DFT results

an isolated pair of neutral B and O atoms (lowest electronic state found) was studied in scalar-relativistic r2SCAN, where its highest occupied orbital energy (0.25 Å apart) equals -3.10 eV, its highest occupied orbital energy (0.3 Å apart) equals -2.88 eV, its highest occupied orbital energy (0.35 Å apart) equals -2.74 eV, its highest occupied orbital energy (0.4 Å apart) equals -2.63 eV, its highest occupied orbital energy (0.45 Å apart) equals -2.45 eV and its highest occupied orbital energy (0.5 Å apart) equals -5.20 eV.

an isolated pair of neutral Ca and Cr atoms (lowest electronic state found) was studied in scalar-relativistic r2SCAN, where its highest occupied orbital energy (1.8 Å apart) equals -2.93 eV, its highest occupied orbital energy (2 Å apart) equals -2.64 eV, its highest occupied orbital energy (2.2 Å apart) equals -3.26 eV, its highest occupied orbital energy (2.4 Å apart) equals -3.28 eV and its highest occupied orbital energy (2.6 Å apart) equals -3.33 eV.

Within scalar-relativistic r2SCAN, a free pair of neutral phosphorus and gold atoms (most stable electronic state found) is found to have a highest occupied orbital energy (0.6 Å apart) of -7.39 eV, a highest occupied orbital energy (0.7 Å apart) of -7.56 eV, a highest occupied orbital energy (0.8 Å apart) of -6.34 eV, a highest occupied orbital energy (0.9 Å apart) of -5.55 eV, a highest occupied orbital energy (1 Å apart) of -5.25 eV and a highest occupied orbital energy (1.1 Å apart) of -5.86 eV.

Within scalar-relativistic r2SCAN, an isolated pair of neutral Cu and W atoms (lowest electronic state found) is found to have a highest occupied orbital energy (1.4 Å apart) of -4.54 eV, a highest occupied orbital energy (1.5 Å apart) of -4.52 eV, a highest occupied orbital energy (1.6 Å apart) of -4.53 eV, a highest occupied orbital energy (1.8 Å apart) of -4.46 eV, a highest occupied orbital energy (2 Å apart) of -4.37 eV and a highest occupied orbital energy (2.2 Å apart) of -4.38 eV.

Within scalar-relativistic r2SCAN, a free pair of neutral helium and ruthenium atoms (most stable electronic state found) is found to have a highest occupied orbital energy (2.2 Å apart) of -4.26 eV, a highest occupied orbital energy (2.4 Å apart) of -4.24 eV, a highest occupied orbital energy (2.6 Å apart) of -4.24 eV, a highest occupied orbital energy (2.8 Å apart) of -4.25 eV and a highest occupied orbital energy (3 Å apart) of -4.26 eV.

Within scalar-relativistic r2SCAN, an isolated pair of neutral Ar and Ni atoms (lowest electronic state found) is found to have a highest occupied orbital energy (0.5 Å apart) of -2.79 eV, a highest occupied orbital energy (0.6 Å apart) of -4.90 eV, a highest occupied orbital energy (0.7 Å apart) of -5.21 eV, a highest occupied orbital energy (0.8 Å apart) of -5.73 eV, a highest occupied orbital energy (0.9 Å apart) of -6.35 eV and a highest occupied orbital energy (1 Å apart) of -6.85 eV.

Within scalar-relativistic r2SCAN, a free pair of neutral lithium and barium atoms (most stable electronic state found) is found to have a highest occupied orbital energy (1.4 Å apart) of -3.12 eV, a highest occupied orbital energy (1.5 Å apart) of -3.09 eV, a highest occupied orbital energy (1.6 Å apart) of -3.07 eV, a highest occupied orbital energy (1.8 Å apart) of -3.00 eV, a highest occupied orbital energy (2 Å apart) of -2.88 eV and a highest occupied orbital energy (2.2 Å apart) of -2.69 eV.

Within scalar-relativistic r2SCAN, a free pair of neutral fluorine and tellurium atoms (most stable electronic state found) is found to have a highest occupied orbital energy (0.5 Å apart) of -4.04 eV, a highest occupied orbital energy (0.6 Å apart) of -3.68 eV, a highest occupied orbital energy (0.7 Å apart) of -3.57 eV, a highest occupied orbital energy (0.8 Å apart) of -4.85 eV, a highest occupied orbital energy (0.9 Å apart) of -4.67 eV and a highest occupied orbital energy (1 Å apart) of -4.27 eV.

a free pair of neutral hydrogen and cobalt atoms (most stable electronic state found) was studied in scalar-relativistic r2SCAN, where its highest occupied orbital energy (1.2 Å apart) equals -4.84 eV.

a free pair of neutral potassium and thallium atoms (most stable electronic state found) was studied in scalar-relativistic r2SCAN, where its highest occupied orbital energy (0.3 Å apart) equals -4.69 eV, its highest occupied orbital energy (0.35 Å apart) equals -4.19 eV, its highest occupied orbital energy (0.4 Å apart) equals -4.03 eV, its highest occupied orbital energy (0.45 Å apart) equals -1.77 eV, its highest occupied orbital energy (0.5 Å apart) equals -2.99 eV and its highest occupied orbital energy (0.6 Å apart) equals -3.61 eV.

a free pair of neutral hydrogen and titanium atoms (most stable electronic state found) was studied in scalar-relativistic r2SCAN, where its highest occupied orbital energy (0.05 Å apart) equals -3.05 eV, its highest occupied orbital energy (0.07 Å apart) equals -3.23 eV, its highest occupied orbital energy (0.1 Å apart) equals -3.49 eV, its highest occupied orbital energy (0.125 Å apart) equals -3.58 eV, its highest occupied orbital energy (0.15 Å apart) equals -3.44 eV and its highest occupied orbital energy (0.2 Å apart) equals -3.56 eV.

Within scalar-relativistic r2SCAN, a free pair of neutral beryllium and bromine atoms (most stable electronic state found) is found to have a highest occupied orbital energy (0.8 Å apart) of -3.00 eV, a highest occupied orbital energy (0.9 Å apart) of -3.68 eV, a highest occupied orbital energy (1 Å apart) of -4.16 eV, a highest occupied orbital energy (1.1 Å apart) of -4.37 eV, a highest occupied orbital energy (1.2 Å apart) of -4.47 eV and a highest occupied orbital energy (1.3 Å apart) of -4.55 eV.

Within scalar-relativistic r2SCAN, an isolated pair of neutral In atoms (lowest electronic state found) is found to have a highest occupied orbital energy (0.8 Å apart) of -6.76 eV, a highest occupied orbital energy (0.9 Å apart) of -7.01 eV, a highest occupied orbital energy (1 Å apart) of -7.05 eV, a highest occupied orbital energy (1.1 Å apart) of -5.56 eV, a highest occupied orbital energy (1.2 Å apart) of -5.08 eV and a highest occupied orbital energy (1.3 Å apart) of -5.35 eV.

an isolated pair of neutral F and Y atoms (lowest electronic state found) was studied in scalar-relativistic r2SCAN, where its highest occupied orbital energy (1.6 Å apart) equals -3.85 eV.

Within scalar-relativistic r2SCAN, a free pair of neutral magnesium and lead atoms (most stable electronic state found) is found to have a highest occupied orbital energy (2 Å apart) of -4.92 eV, a highest occupied orbital energy (2.2 Å apart) of -4.66 eV, a highest occupied orbital energy (2.4 Å apart) of -4.43 eV and a highest occupied orbital energy (2.6 Å apart) of -4.26 eV.

Within scalar-relativistic r2SCAN, a free pair of neutral hydrogen and rubidium atoms (most stable electronic state found) is found to have a highest occupied orbital energy (1.2 Å apart) of -2.74 eV, a highest occupied orbital energy (1.3 Å apart) of -2.87 eV, a highest occupied orbital energy (1.4 Å apart) of -3.00 eV, a highest occupied orbital energy (1.5 Å apart) of -3.12 eV, a highest occupied orbital energy (1.6 Å apart) of -3.22 eV and a highest occupied orbital energy (1.8 Å apart) of -3.34 eV.